Simulation summary

At the rev-vdW-DF2 level, ZrVTe4 in P-3m1 (1 + 1 superlattice) shows an average DOS within approximately ±0.4 eV of the Fermi level of 0.644 states/eV per atom, a spin polarisation near the Fermi level of 47.27 % and a maximum atom-resolved spin moment of 1.353 μB.
According to PBEsol, TaNbFe<sub>2</sub>Ni<sub>4</sub> in Pmma, No. 51 (superlattice with 2/2 periodicity) has an average DOS within approximately ±0.4 eV of the Fermi level of 0.785 states/eV per atom, a spin polarisation near the Fermi level of -48.80 %, a maximum atom-resolved spin moment of 0.899 μB, a magnetocrystalline anisotropy energy E<sub>MCA</sub> (positive favors an easy axis) of 0.005 meV atom⁻¹, a K<sub>MCA</sub> (> 0 for an easy axis) of 0.066 MJ/m³ and a M<sub>orb</sub> for the most magnetic atomic species of 0.037 μB.